| compound | case | method | remark | total electron ionization cross section at 8 eV [Å²] | total electron ionization cross section at 10 eV [Å²] | total electron ionization cross section at 12 eV [Å²] | total electron ionization cross section at 15 eV [Å²] | total electron ionization cross section at 20 eV [Å²] | total electron ionization cross section at 30 eV [Å²] |
|---|---|---|---|---|---|---|---|---|---|
| gaseous Mo(allyl)(CO) | name: (allyl)(carbonyl)molybdenum | binary-encounter-Bethe (BEB) theory on G0W0 levels//ωB97X-D3(BJ) | not checked against measurements; a ground state's spin is unsure | 0.500 | 1.77 | 3.21 | 5.58 | 9.67 | 15.0 |
| gaseous AlMe(iBu) | name: isobutyl(methyl)aluminium | binary-encounter-Bethe (BEB) theory on G0W0 levels//ωB97X-D3(BJ) | not checked against measurements | 0.202 | 0.693 | 1.42 | 3.68 | 8.23 | 14.3 |
| gaseous Cu(nacnac)(N2) | name: (N,N'-dimethyl-2,4-pentanediiminato)(dinitrogen)copper | binary-encounter-Bethe (BEB) theory on G0W0 levels//ωB97X-D3(BJ) | not checked against measurements | 0.386 | 1.29 | 2.50 | 5.08 | 11.1 | 20.4 |
| gaseous Mo(PH3) | name: (phosphine)molybdenum | binary-encounter-Bethe (BEB) theory on G0W0 levels//ωB97X-D3(BJ) | not checked against measurements; a species has a lower, rearranged form | 1.12 | 2.72 | 4.09 | 6.00 | 8.75 | 11.7 |
| gaseous Ir(cod) | name: (1,5-cyclooctadiene)iridium | binary-encounter-Bethe (BEB) theory on G0W0 levels//ωB97X-D3(BJ) | not checked against measurements | 0.684 | 2.30 | 4.45 | 8.50 | 15.3 | 24.4 |
| gaseous SiMe2(OH) | name: hydroxodimethylsilicon | binary-encounter-Bethe (BEB) theory on G0W0 levels//ωB97X-D3(BJ) | not checked against measurements | 0.0515 | 0.356 | 0.718 | 1.77 | 4.49 | 8.29 |
| gaseous Sr(C5Me5) | name: (pentamethylcyclopentadienyl)strontium | binary-encounter-Bethe (BEB) theory on G0W0 levels//ωB97X-D3(BJ) | not checked against measurements | 2.91 | 5.09 | 6.92 | 10.4 | 17.3 | 26.1 |
| gaseous ReCl | name: rhenium monochloride | binary-encounter-Bethe (BEB) theory on G0W0 levels//ωB97X-D3(BJ) | not checked against measurements; a ground state's spin is unsure | 0.154 | 0.659 | 1.61 | 3.40 | 5.91 | 8.69 |
| gaseous Al(NEt2)3 | name: tris(diethylamido)aluminium | binary-encounter-Bethe (BEB) theory on G0W0 levels//ωB97X-D3(BJ) | not checked against measurements | 0.0213 | 1.08 | 2.39 | 7.14 | 17.7 | 32.8 |
| gaseous IrCp(CO)(N2) | name: carbonyl(cyclopentadienyl)(dinitrogen)iridium | binary-encounter-Bethe (BEB) theory on G0W0 levels//ωB97X-D3(BJ) | not checked against measurements | 0.223 | 1.19 | 2.71 | 5.11 | 10.1 | 17.6 |
| gaseous GeMe(NH2)2 | name: diamido(methyl)germanium | binary-encounter-Bethe (BEB) theory on G0W0 levels//ωB97X-D3(BJ) | not checked against measurements | 0.117 | 0.462 | 1.16 | 2.63 | 5.49 | 9.42 |
| gaseous MgH(NiPr2) | name: (diisopropylamido)hydridomagnesium | binary-encounter-Bethe (BEB) theory on Hartree-Fock orbitals with an ωB97M-V threshold | not checked against measurements | 0.171 | 0.660 | 1.42 | 3.38 | 8.09 | 14.9 |